{"compound": "GaZn2Rh", "space_group": "No. 194", "system": "(0001)-oriented surface, t_film = 11.9 Å", "method": "optB88-vdW", "remark": "doubtful", "work function [eV]": 4.45}
{"compound": "AuPd3Mg4", "space_group": "No. 166", "system": "(11-20)-oriented surface, t_film = 11.2 Å", "method": "HSE06", "theoretical band gap [eV]": 0.00}
{"compound": "ordered W0.75Mo0.25S1.5Te0.5", "space_group": "No. 156", "system": "neutral Te-site vacancy (V_Te) (next to 3 W), 36-atom supercell, elemental reference states", "method": "r2SCAN+rVV10", "formation energy [eV]": 1.46}
{"compound": "SnGe6Se2S3Te2", "space_group": "Imm2", "method": "PET-OMat-S (machine-learned potential)", "remark": "doubtful: the cell and its end members may not have kept one structure", "energy of mixing from SnGe6Se5Te2 and SnGe6S5Te2 in the Imm2 structure [meV/atom]": 5.475}